Computed values

* tetragonal Na3PS4 (P-421c): r²SCAN −ΔE_rxn for O₂ uptake 5.61 eV per molecule, first-step O₂ uptake by mass 7.0 %